DFT results

Crystal & Symmetry & System & Functional & Remark & Result \\
\hline
aqueous C$_{2}$H$_{3}$O$_{2}$⁻ ion & - & singlet; ligand, in any protonation state: acetate & ωB97M-V/SMD//B3LYP-D4 with no outer waters & - & IAO charge on the most negative donor atom -0.80 e \\
free-standing ZrO$_{2}$ slab (parent phase: monoclinic P21/c, orientation: (111), cation layers: 5) & - & H$_{2}$O adsorbed on both faces, 3 per 49 Å² on each & one-shot HSE06 on r2SCAN+rVV10 orbitals and geometries & not checked against measurements; sensitive to the arrangement of H; the k-mesh can miss a band edge & ionisation energy (mean of both faces) 7.49 eV; E$_{vac}$ − E$_{CBM}$ averaged over both faces 2.00 eV; calculated band gap (counting any surface states) 5.5 eV \\
bare Cu(111) & - & inhibitor layer of 1,2-ethanedithiol (bound by ethanedithiol → C2H5S2* + ½ H2), 1.48 nm² cell & rev-vdW-DF2//r2SCAN+rVV10 & r2SCAN+rVV10 missed its lab check on layers' densities and losses & differential reaction energy per molecule between coverages of 4 and 4.7 nm⁻² -1.14 eV; differential reaction energy per molecule between coverages of 4.7 and 5.4 nm⁻² -0.91 eV; differential reaction energy per molecule between coverages of 5.4 and 6.1 nm⁻² -1.28 eV; differential reaction energy per molecule between coverages of 6.1 and 6.7 nm⁻² 1.07 eV \\
cubic boron monoarsenide & - & defect pair of a C-on-As substitution and an interstitial H atom ($\mathrm{C_{As}}$–$\mathrm{H_{i}}$), lowest formation energy configuration for each q & HSE06 & not checked against measurements & V$_{rel}$ (q = 0) -8.5 Å^3; biaxial strain coefficient of the formation energy, (001) plane, tensile strain positive, charge state q = 0 118 meV/%; minimum ∂E$_{form}$/∂ε over orientations, uniaxial tension along [110] with lateral relaxation, charge state 0 14 meV/%; rate of change of the formation energy with uniaxial-stress tensile strain along [110], q = 0, highest value over orientations 102 meV/% \\
Mo(110) with 10.7 Cl atoms per nm² coadsorbed with a pre-existing (2×1) half monolayer of O in three-fold hollow sites & - & removal of one surface atom as MoOCl4(g), surface area of 1.12 nm² per cell & r2SCAN+rVV10 & not checked against measurements; a rebuilt layer, which a real surface needn't reach; an upper bound & minimum removal energy over the sites sampled, any ligands coming from the surface 2.63 eV \\
monoclinic hafnium(IV) oxide & - & N-on-O substitution ($\mathrm{N_{O}}$), charge 0, spin 1/2, on the O site with 3 Hf at a mean 2.08 Å, about C1 symmetry, nucleus: Hf with 6 O at 2.05 to 2.27 Å and 1 N at 2.11 Å, 2.11 Å from the atom with the most spin & HSE06 & this charge is never the stable one; the isotropic part lacks core polarization & smallest-magnitude principal value of the ¹⁷⁷Hf hyperfine tensor -19.2 MHz; intermediate-magnitude principal value of the ¹⁷⁷Hf hyperfine tensor -23.7 MHz; ¹⁷⁷Hf principal hyperfine coupling constant (largest in magnitude) -24.8 MHz \\
columbium & Im$\bar{3}$m & interstitial S atom ($\mathrm{S_{i}}$) & LAK + defect scattering theory & - & Δρ$_{0}$/c in the dilute limit 8.70 μΩ cm per at.% \\
the reaction NHN* → N2* + H* on Ru(10-11) & - & - & rev-vdW-DF2 & - & r(N···H) of the scissile bond in the transition structure 1.44 angstrom; magnitude of the imaginary frequency at the transition state in the rigid-slab approximation 1157 cm-1; net Bader charge on the adsorbate in the activated complex -0.84 e; change in forward activation energy on including zero-point energy -0.18 eV \\
β-Si3N4(0001) with 6.0 NH2 and 6.0 NH per nm² & - & Si atom (in H4NSi; bonded to 2 H and N, and to N of the surface) of the adsorbed product of the step N-SiH2I* + NH3 → N-SiH2(NH2)* + HI (earlier: SiH2I2 binds at N-H and loses I as HI), coverage 0.67 per nm² & r2SCAN+rVV10 & the product may have lower forms & Si–H bond length 1.49 angstrom; Si–N bond length 1.73 angstrom; silicon–nitrogen bond distance to the surface 1.70 angstrom; vertical distance above the highest heavy atom of the adsorbate-free surface 1.6 angstrom \\
fluorinated silica glass (SiOF) at 7 at.% F (simulated as Si$_{36}$F$_{8}$O$_{68}$) & - & one Ar atom, at the bottleneck of one simulation cell, centered 2.44 Å from the nearest atom of the unperturbed glass, shortest guest–host contact Ar···F 2.76 Å & transition-state theory on r2SCAN+rVV10 & not checked against measurements; the glass is a bond-switching model; may hold only below about 10^5 Pa; uncertain by an order of magnitude or more; a real film may be far more permeable & log_10 of the 25 °C dilute-gas permeability through that cell, expressed in mol s⁻¹ m⁻¹ Pa⁻¹ -18.7 \\
a single Ru adatom at an A step (with a square microfacet) of Pt(111) & - & - & PBEsol & the adatom is metastable, as it's lower once it enters or rearranges the surface & step attachment energy at the ascending step edge, relative to the terrace (negative if bound to the step) -1.352 eV \\
gas-phase reaction TiCl3 → TiCl2 + Cl & - & - & a collision-limit estimate on PBE0-D3(BJ) with Lindemann falloff & not checked against measurements & log10 of the upper-bound rate coefficient in s⁻¹ (300 °C, 100 Pa N$_{2}$ buffer gas) -25.4 \\
gaseous La(NH2)⁻ & - & doublet, anion of: amidolanthanum & ωB97X-D3(BJ) & - & vibrational zero-point energy 0.600 eV \\
Si(CH3)3Cl/In$_{0.5}$Ga$_{0.5}$As(110) (clean surface) & - & undissociated, 0.69 molecules/nm² & rev-vdW-DF2//r2SCAN+rVV10 & the same calculation in r2SCAN+rVV10 missed its lab check; the alloy is an ordered stand-in & E$_{ad}$ (negative values indicate attraction to the surface) -0.54 eV \\
TiN(100) (clean surface) & - & WCl5 adsorbed, A = 1.16 nm² per cell & r2SCAN+rVV10 & - & adsorption-induced dipole moment per cell, positive if its positive end points away from the surface -1.40 e Å; ΔWF upon adsorption 2.14 eV; vibrational zero-point term in the adsorption energy 0.06 eV; harmonic ΔS of adsorption at 250 °C and 1 bar -221 J/(mol K) \\
amorphous 2:1:2 indium-gallium-zinc oxide & - & O atom (bonded to 1 In and 2 Ga; to 2 In and 2 Ga without the defect; 3.85 Å from the defect) at interstitial H (charge -1; as a hydroxyl; nearest metals Zn at 2.3 Å, In at 2.5 Å, Zn at 2.5 Å, In at 2.6 Å and Ga at 2.7 Å) & r2SCAN & not checked against measurements; a learned potential made the glass; it may ionize in a larger cell; metals trap two of the electrons, and in HSE06 such forms are almost never as stable as charge +1; includes a lasting rearrangement of the glass; without the cell's charged background, about 0.2 eV higher per unit of positive charge; with the core hole its sign may differ & ΔE$_{B}$(O 1s, initial state) with respect to the pristine-film O average -0.44 eV; O 1s binding energy shift in the initial-state approximation, relative to the same atom without the defect -0.19 eV \\
a-SiC:H with 42 at.% H (modeled as Si$_{40}$C$_{44}$H$_{60}$) & - & reaction Si-Si + H2O → Si-OH + H-Si of one molecule with one Si-Si bond, at one 2.49 Å bond picked for a low product, with the attacked Si bonded to 1 H, 2 C and 1 Si, and the leaving Si to 3 C and 1 Si at angles of 98°, 107° and 135° to the bond, with the molecule beside it, before it reacts & r2SCAN+rVV10 & the glass is a bond-switching model & separation between the attacked Si and the departing Si 2.48 angstrom; interatomic distance from the attacked Si center to the O of the reacting molecule 5.15 angstrom; r(O_mol···H_transferred) 0.97 angstrom; Si···H distance (leaving atom to transferred atom) 5.96 angstrom \\
the aqueous conversion of [Ga(HO2)3(H2O)2] (trigonal bipyramidal, singlet, ligand bound by 3 O, protonated at O ×3) to [Ga(HO2)3(H2O)3] (octahedral, singlet, ligand bound by 3 O, protonated at O ×3) & - & balanced by liquid water; ligand, in any protonation state: peroxide & ωB97M-V/SMD//B3LYP-D4 with 12 explicit outer waters and a learned potential's vibrations & not checked against measurements; unsure by about 10 kJ/mol & ΔG⦵ at 25 °C 7.0 kJ mol⁻¹ \\
amorphous In-Ga-O with In:Ga = 1:2 & - & O atom (bonded to 2 In and 2 Ga; 2.80 Å from the defect) at interstitial H (charge +1; as a hydroxyl; nearest metals Ga at 2.4 Å, Ga at 2.5 Å, In at 2.6 Å, In at 2.9 Å and In at 3.1 Å) & r2SCAN & such values missed their lab check; a learned potential made the glass & ¹⁷O quadrupolar coupling constant C_Q -1.13 MHz; quadrupolar asymmetry 0.53 \\
gas-phase reaction SiI(NMe2)3 → Si(NMe2)3 + I & - & - & r2SCAN-D4//PBE0-D3(BJ) & - & bond dissociation enthalpy, ΔH_298 326.9 kJ mol⁻¹ \\
amorphous SiO$_{2}$ with 4.1 OH/nm² & - & reaction [C2F3O2]* + Mo(CO)6 → [C2F3O2]Mo(CO)5* + CO at a full inhibitor layer of CF3COOH (bound by CF3COOH + OH* → C2O2F3* + H2O; 3.4 per nm²), A = 1.45 nm² per cell & optB88-vdW//r2SCAN+rVV10 & not checked against measurements; an unconfirmed saddle; one patch of a glass that a learned potential made; the slab has a lower form & transition-state level, with the zero of energy at the separated reactants 0.63 eV; activation barrier from the adsorbed state 1.37 eV \\
F + Ga system (two neutral atoms in free space) & - & for the lowest-energy unrestricted determinant found & scalar-relativistic CCSD(T) & unlike r2SCAN's & excess of α over β electrons at an interatomic distance of 0.8 Å 0.00 \\
H:Si$_{0.5}$Ge$_{0.5}$(100)-2×1 with both atoms of every dimer singly H-terminated & - & band of the bend of SiH bonded to two Ge and Si (2 modes per cell) at the reacting site before the step Si-H* + MoO2Cl2 → Si-MoO2Cl* + HCl, in-plane cell area of 1.2 nm² & rev-vdW-DF2 & not checked against measurements; one random arrangement of the alloy & IR intensity per cell with the field normal to the surface 0.2 km/mol \\
I-loss channel forming BI⁻ in DEA to gaseous BI$_{2}$ & - & - & B2GP-PLYP-D3(BJ)//ωB97X-D3(BJ) & not checked against measurements & 0 K thermochemical limit for the reaction 1.66 eV \\
β-ZrF4(100) & - & reaction Zr(NMe2)* + F* + Ga(NMe2)3(g) → Zr(NMe2)2* + GaF(NMe2)2(g) at a top Zr atom (originally bonded to 6 F), 1.54 nm² cell & HSE06-D3(BJ)//r2SCAN+rVV10 & not checked against measurements; a state may be metastable & energy of reaction for ligand uptake 0.40 eV \\
SiI$_{3}$N(C(CH$_{3}$)(NCH$_{3}$))(CH$_{3}$) at the Co/Si-terminated CoSi(100) surface & - & - & detailed balance with unit sticking on rev-vdW-DF2 & this method missed its lab check on binding energies; a lower, chelated state may have been missed; some starts fell apart, so it may be short-lived & log₁₀ of the desorption rate coefficient in s⁻¹ at 200 °C 0.6; log₁₀ of the desorption rate coefficient in s⁻¹ at 300 °C 4.2; log₁₀ of the desorption rate coefficient in s⁻¹ at 400 °C 6.7 \\
tetragonal (P42/nmc) Hf0.5Zr0.5O2 with Ca on 6.25% of the cation sites and W on 6.25% of the cation sites & - & stress-free, one quasi-random Hf14Zr14Ca2W2O64 cell & PBEsol & not checked against measurements; the tetragonal cell is distorted, and is tetragonal only on average & shortest pseudocubic lattice parameter 5.075 angstrom; intermediate axis length of the pseudocubic unit cell 5.082 angstrom; pseudocubic long-axis length 5.219 angstrom \\
amorphous In-Zn oxide (In:Zn = 2:1) & - & O atom (neighbours Zn at 2.02 Å (which has 4 O), Zn at 2.03 Å (4 O), In at 2.11 Å (3 O), In at 2.38 Å (6 O); 1.67 Å from the defect) at an O vacancy (charge +1; the missing O was bonded to 1 In and 3 Zn; nearest metals Zn at 1.9 Å, Zn at 2.4 Å, In at 2.4 Å, Zn at 2.5 Å and In at 3.3 Å) & HSE06 on r2SCAN geometries & not checked against measurements; a learned potential made the glass; this form is never the stable one in HSE06 & ¹⁷O a$_{iso}$ -64.2 MHz; principal ¹⁷O HFCC (smallest in magnitude) -46.4 MHz; intermediate-magnitude principal value of the ¹⁷O hyperfine tensor -46.9 MHz; ¹⁷O hyperfine coupling A$_{zz}$ (largest-magnitude principal value) -99.4 MHz \\
the product complex of the gas-phase ligand exchange MoF6 + Zn(C2H5)2 → Mo(C2H5)F5 + Zn(C2H5)F & - & singlet & ωB97M-V//ωB97X-D3(BJ) & not checked against measurements & ΔH(298 K) relative to separated reactants -122.6 kJ mol⁻¹ \\
one K atom on free-standing monolayer 1H-MoTe2 with O in place of one Te of the upper face & - & - & RPBE on r2SCAN+rVV10 geometries & the same calculation in r2SCAN+rVV10 missed its lab check & E$_{sheet}$ + E$_{free}$ atom − E$_{sheet}$+atom at the most stable site 1.49 eV; saddle-point energy for permeation relative to the free atom 3.62 eV; energy at the global minimum site vs. adatom on the pristine sheet -0.67 eV; relative energy of the pass-through transition state (zero: adatom on pristine sheet) 4.44 eV \\
single Ni_Si defect 1.5 Å beneath the Si-terminated IrSi(011) surface & - & cell edges b₀ < a₀ < c₀ & BEEF-vdW on rescaled rev-vdW-DF2 geometries & the same calculation in rev-vdW-DF2 missed its lab check on pure metals & substitutional formation energy referenced to ferromagnetic solid Ni and to solid Si 2.29 eV; solute segregation energy (zero at the corresponding site 4.5 Å deep, negative where this site is more stable) -0.34 eV \\
4H-carborundum & P6$_{3}$mc & vanadium-on-C substitution, 4H, C(k) site, q = +3, off-center V (vacancy-interstitial-like), no phonon-carrier scattering, orientational average & r2SCAN + T-matrix and Boltzmann transport & this method missed its lab check on dopants that give free carriers; the defect's scattering is probably a little low & lattice thermal conductivity at 300 K for a defect concentration of 1 × 10¹⁷ cm⁻³ 426 W/(m·K); lattice thermal conductivity at 300 K for a defect concentration of 1 × 10¹⁸ cm⁻³ 403 W/(m·K); κ$_{ph}$ (T = 300 K, n$_{def}$ = 1 × 10¹⁹ cm⁻³) 300 W/(m·K); κ$_{latt}$(300 K) at a defect concentration of 1×10²⁰ cm⁻³ 148 W/(m·K) \\